Computed values

Formula & Symmetry & System & Method & Remark & Result \\
\hline
tetragonal Zn$_{2}$PbSiP$_{4}$ & I$\bar{4}$ & temperature: 300, mass of: Pb, mass: 118.7 & Boltzmann equation in the hybrid HSE06, with Pb's mass set to 118.7 & - & mean lattice thermal conductivity at 300 K by the Boltzmann equation in HSE06, with one element's mass changed 22.30 W/(m K); lattice thermal conductivity in its best direction at 300 K by the Boltzmann equation in HSE06, with one element's mass changed 23.08 W/(m K); lattice thermal conductivity in its worst direction at 300 K by the Boltzmann equation in HSE06, with one element's mass changed 20.74 W/(m K); ratio of the best direction's lattice thermal conductivity to the worst's at 300 K by the Boltzmann equation in HSE06, with one element's mass changed 1.11; mean lattice thermal conductivity with one isotope of each element at 300 K by the Boltzmann equation in HSE06, with one element's mass changed 22.88 W/(m K); mean width of the phonons, as a share of their frequency, at 300 K by the Boltzmann equation in HSE06, with one element's mass changed 0.86 % \\
orthorhombic CuSnON & Pmc2$_{1}$ & temperature: 300, mass of: Sn, mass: 72.6 & Boltzmann equation in the hybrid HSE06, with Sn's mass set to 72.6 & - & mean lattice thermal conductivity at 300 K by the Boltzmann equation in HSE06, with one element's mass changed 9.51 W/(m K); lattice thermal conductivity in its best direction at 300 K by the Boltzmann equation in HSE06, with one element's mass changed 10.83 W/(m K); lattice thermal conductivity in its worst direction at 300 K by the Boltzmann equation in HSE06, with one element's mass changed 7.09 W/(m K); ratio of the best direction's lattice thermal conductivity to the worst's at 300 K by the Boltzmann equation in HSE06, with one element's mass changed 1.53; mean lattice thermal conductivity with one isotope of each element at 300 K by the Boltzmann equation in HSE06, with one element's mass changed 9.72 W/(m K); mean width of the phonons, as a share of their frequency, at 300 K by the Boltzmann equation in HSE06, with one element's mass changed 1.51 % \\
orthorhombic ZnGeN2 & Pna21 & temperature: 300, mass of: Ge, mass: 28.1 & Boltzmann equation in the hybrid HSE06, with Ge's mass set to 28.1 & - & mean lattice thermal conductivity at 300 K by the Boltzmann equation in HSE06, with one element's mass changed 52.19 W/(m K); lattice thermal conductivity in its best direction at 300 K by the Boltzmann equation in HSE06, with one element's mass changed 56.14 W/(m K); lattice thermal conductivity in its worst direction at 300 K by the Boltzmann equation in HSE06, with one element's mass changed 50.00 W/(m K); ratio of the best direction's lattice thermal conductivity to the worst's at 300 K by the Boltzmann equation in HSE06, with one element's mass changed 1.12; mean lattice thermal conductivity with one isotope of each element at 300 K by the Boltzmann equation in HSE06, with one element's mass changed 54.38 W/(m K); mean width of the phonons, as a share of their frequency, at 300 K by the Boltzmann equation in HSE06, with one element's mass changed 0.63 % \\
tetragonal AgZn$_{2}$GaSe$_{4}$ & I$\bar{4}$2m & temperature: 300, mass of: Ag, mass: 65.4 & Boltzmann equation in the hybrid HSE06, with Ag's mass set to 65.4 & - & mean lattice thermal conductivity at 300 K by the Boltzmann equation in HSE06, with one element's mass changed 4.70 W/(m K); lattice thermal conductivity in its best direction at 300 K by the Boltzmann equation in HSE06, with one element's mass changed 4.72 W/(m K); lattice thermal conductivity in its worst direction at 300 K by the Boltzmann equation in HSE06, with one element's mass changed 4.68 W/(m K); ratio of the best direction's lattice thermal conductivity to the worst's at 300 K by the Boltzmann equation in HSE06, with one element's mass changed 1.01; mean lattice thermal conductivity with one isotope of each element at 300 K by the Boltzmann equation in HSE06, with one element's mass changed 4.76 W/(m K); mean width of the phonons, as a share of their frequency, at 300 K by the Boltzmann equation in HSE06, with one element's mass changed 1.66 % \\
tetragonal RuIn$_{3}$ & P4$_{2}$/mnm & temperature: 300, mass of: Ru, mass: 238.0 & Boltzmann equation in the hybrid HSE06, with Ru's mass set to 238 & - & mean lattice thermal conductivity at 300 K by the Boltzmann equation in HSE06, with one element's mass changed 3.69 W/(m K); lattice thermal conductivity in its best direction at 300 K by the Boltzmann equation in HSE06, with one element's mass changed 3.95 W/(m K); lattice thermal conductivity in its worst direction at 300 K by the Boltzmann equation in HSE06, with one element's mass changed 3.16 W/(m K); ratio of the best direction's lattice thermal conductivity to the worst's at 300 K by the Boltzmann equation in HSE06, with one element's mass changed 1.25; mean lattice thermal conductivity with one isotope of each element at 300 K by the Boltzmann equation in HSE06, with one element's mass changed 3.72 W/(m K); mean width of the phonons, as a share of their frequency, at 300 K by the Boltzmann equation in HSE06, with one element's mass changed 1.18 % \\
orthorhombic Y$_{2}$HfO$_{5}$ & Cmcm & temperature: 300, mass of: Hf, mass: 88.9 & Boltzmann equation in the hybrid HSE06, with Hf's mass set to 88.9 & - & mean lattice thermal conductivity at 300 K by the Boltzmann equation in HSE06, with one element's mass changed 12.56 W/(m K); lattice thermal conductivity in its best direction at 300 K by the Boltzmann equation in HSE06, with one element's mass changed 15.13 W/(m K); lattice thermal conductivity in its worst direction at 300 K by the Boltzmann equation in HSE06, with one element's mass changed 9.67 W/(m K); ratio of the best direction's lattice thermal conductivity to the worst's at 300 K by the Boltzmann equation in HSE06, with one element's mass changed 1.56; mean lattice thermal conductivity with one isotope of each element at 300 K by the Boltzmann equation in HSE06, with one element's mass changed 12.57 W/(m K); mean width of the phonons, as a share of their frequency, at 300 K by the Boltzmann equation in HSE06, with one element's mass changed 1.65 % \\
corundum-type Mg$_{4}$Nb$_{2}$O$_{9}$ & - & temperature: 300, mass of: Nb, mass: 50.9 & Boltzmann equation in the hybrid HSE06, with Nb's mass set to 50.9 & - & mean lattice thermal conductivity at 300 K by the Boltzmann equation in HSE06, with one element's mass changed 7.85 W/(m K); lattice thermal conductivity in its best direction at 300 K by the Boltzmann equation in HSE06, with one element's mass changed 8.11 W/(m K); lattice thermal conductivity in its worst direction at 300 K by the Boltzmann equation in HSE06, with one element's mass changed 7.71 W/(m K); ratio of the best direction's lattice thermal conductivity to the worst's at 300 K by the Boltzmann equation in HSE06, with one element's mass changed 1.05; mean lattice thermal conductivity with one isotope of each element at 300 K by the Boltzmann equation in HSE06, with one element's mass changed 7.93 W/(m K); mean width of the phonons, as a share of their frequency, at 300 K by the Boltzmann equation in HSE06, with one element's mass changed 1.77 % \\
trigonal SrCa$_{2}$O$_{3}$ & P$\bar{3}$m1 & temperature: 300, mass of: Sr, mass: 40.1 & Boltzmann equation in the hybrid HSE06, with Sr's mass set to 40.1 & - & mean lattice thermal conductivity at 300 K by the Boltzmann equation in HSE06, with one element's mass changed 13.95 W/(m K); lattice thermal conductivity in its best direction at 300 K by the Boltzmann equation in HSE06, with one element's mass changed 15.17 W/(m K); lattice thermal conductivity in its worst direction at 300 K by the Boltzmann equation in HSE06, with one element's mass changed 13.33 W/(m K); ratio of the best direction's lattice thermal conductivity to the worst's at 300 K by the Boltzmann equation in HSE06, with one element's mass changed 1.14; mean lattice thermal conductivity with one isotope of each element at 300 K by the Boltzmann equation in HSE06, with one element's mass changed 14.19 W/(m K); mean width of the phonons, as a share of their frequency, at 300 K by the Boltzmann equation in HSE06, with one element's mass changed 1.95 % \\
tetragonal CuAl$_{3}$Sb$_{2}$Se$_{2}$ & P$\bar{4}$m2 & temperature: 300, grain: 20, mass of: Sb, mass: 74.9 & Boltzmann equation in the hybrid HSE06, with Sb's mass set to 74.9 & - & mean lattice thermal conductivity at 300 K by the Boltzmann equation in HSE06, with one element's mass changed 6.63 W/(m K); lattice thermal conductivity in its best direction at 300 K by the Boltzmann equation in HSE06, with one element's mass changed 7.75 W/(m K); lattice thermal conductivity in its worst direction at 300 K by the Boltzmann equation in HSE06, with one element's mass changed 4.38 W/(m K); ratio of the best direction's lattice thermal conductivity to the worst's at 300 K by the Boltzmann equation in HSE06, with one element's mass changed 1.77; mean lattice thermal conductivity with one isotope of each element at 300 K by the Boltzmann equation in HSE06, with one element's mass changed 6.68 W/(m K); mean width of the phonons, as a share of their frequency, at 300 K by the Boltzmann equation in HSE06, with one element's mass changed 1.75 % \\
orthorhombic La$_{2}$InTe & Cmcm & temperature: 300, mass of: La, mass: 40.0 & Boltzmann equation in the hybrid HSE06, with La's mass set to 40 & without scattering by electrons; metallic, and in good metals electrons carry most of the heat; the lattice part leaves out scattering by electrons, so may be too high & mean lattice thermal conductivity at 300 K by the Boltzmann equation in HSE06, with one element's mass changed 9.97 W/(m K); lattice thermal conductivity in its best direction at 300 K by the Boltzmann equation in HSE06, with one element's mass changed 12.65 W/(m K); lattice thermal conductivity in its worst direction at 300 K by the Boltzmann equation in HSE06, with one element's mass changed 4.67 W/(m K); ratio of the best direction's lattice thermal conductivity to the worst's at 300 K by the Boltzmann equation in HSE06, with one element's mass changed 2.71; mean lattice thermal conductivity with one isotope of each element at 300 K by the Boltzmann equation in HSE06, with one element's mass changed 10.26 W/(m K); lattice thermal conductivity along a at 300 K by the Boltzmann equation in HSE06, with one element's mass changed 12.58 W/(m K) \\
cubic Cd$_{4}$OS$_{3}$ & P$\bar{4}$3m & temperature: 300, grain: 20, mass of: Cd, mass: 65.4 & Boltzmann equation in the hybrid HSE06, with Cd's mass set to 65.4 & - & mean lattice thermal conductivity at 300 K by the Boltzmann equation in HSE06, with one element's mass changed 9.49 W/(m K); lattice thermal conductivity in its best direction at 300 K by the Boltzmann equation in HSE06, with one element's mass changed 9.49 W/(m K); lattice thermal conductivity in its worst direction at 300 K by the Boltzmann equation in HSE06, with one element's mass changed 9.49 W/(m K); ratio of the best direction's lattice thermal conductivity to the worst's at 300 K by the Boltzmann equation in HSE06, with one element's mass changed 1.00; mean lattice thermal conductivity with one isotope of each element at 300 K by the Boltzmann equation in HSE06, with one element's mass changed 9.66 W/(m K); mean width of the phonons, as a share of their frequency, at 300 K by the Boltzmann equation in HSE06, with one element's mass changed 2.23 % \\
orthorhombic Li$_{2}$Si$_{2}$O$_{5}$ & Ccc2 & temperature: 300, mass of: Si, mass: 72.6 & Boltzmann equation in the hybrid HSE06, with Si's mass set to 72.6 & - & mean lattice thermal conductivity at 300 K by the Boltzmann equation in HSE06, with one element's mass changed 8.34 W/(m K); lattice thermal conductivity in its best direction at 300 K by the Boltzmann equation in HSE06, with one element's mass changed 10.92 W/(m K); lattice thermal conductivity in its worst direction at 300 K by the Boltzmann equation in HSE06, with one element's mass changed 6.24 W/(m K); ratio of the best direction's lattice thermal conductivity to the worst's at 300 K by the Boltzmann equation in HSE06, with one element's mass changed 1.75; mean lattice thermal conductivity with one isotope of each element at 300 K by the Boltzmann equation in HSE06, with one element's mass changed 8.40 W/(m K); mean width of the phonons, as a share of their frequency, at 300 K by the Boltzmann equation in HSE06, with one element's mass changed 1.82 % \\
orthorhombic SrSi$_{6}$N$_{8}$ & Imm2 & temperature: 300, mass of: Sr, mass: 137.3 & Boltzmann equation in the hybrid HSE06, with Sr's mass set to 137.3 & - & mean lattice thermal conductivity at 300 K by the Boltzmann equation in HSE06, with one element's mass changed 13.37 W/(m K); mean lattice thermal conductivity with one isotope of each element at 300 K by the Boltzmann equation in HSE06, with one element's mass changed 13.64 W/(m K); mean width of the phonons, as a share of their frequency, at 300 K by the Boltzmann equation in HSE06, with one element's mass changed 0.81 %; share of the lattice thermal conductivity that is tunnelling between modes at 300 K by the Boltzmann equation in HSE06, with one element's mass changed 2.62 %; share of the heat-carrying phonons' scattering that is by four-phonon collisions at 300 K by the Boltzmann equation in HSE06, with one element's mass changed 9.3 %; free path beyond which half of the heat is carried at 300 K by the Boltzmann equation in HSE06, with one element's mass changed 18.9 nm \\